Simulation summary

At the BKS (force field) level, SiO2 in I41/amd, no. 141 shows an E − E(P41212) of -147.1 meV atom⁻¹.